formula, space group, functional, position of the strongest Raman peak (HSE06) [1/cm], HSE06 Raman efficiency of the most intense line above 50 cm⁻¹ [10⁻⁹ per cm and steradian], "total Raman dS/dΩ (HSE06, non-LO modes with ω > 50 cm⁻¹) [10⁻⁹ per cm and steradian]", "area of the dominant Raman line normalised to that of the whole spectrum, from the HSE06 hybrid functional [%]", ω_max(Γ) in HSE06 without LO-TO splitting [1/cm]
Bi2NiO6, P312, hybrid DFT (HSE06), 618, 8992.6, 19789.9, 45, 618